Crystal; Symmetry; Theory; Remark; Conduction-band effective mass [m0]
monoclinic HfBaSb2O8; C2/m, no. 12; DFT-PBEsol; -; 0.45
ScInAl2N4; P-4m2; DFT-PBEsol; -; 0.27
orthorhombic VLi3S2Se2; Cmm2, no. 35; DFT-PBEsol; -; 2.04
rhombohedral PbCdLi2Br6; R3, no. 146; DFT-r2SCAN; doubtful; 1.10
trigonal GaBNP; P3m1, no. 156; optB88-vdW; -; 0.24
AgAlGeO4; I-4; DFT-r2SCAN; -; 0.40
rhombohedral Sn3Ti2C5; R3m, no. 160; DFT-PBEsol; doubtful; 0.75
GaRhF6; R-3; WC; -; 2.81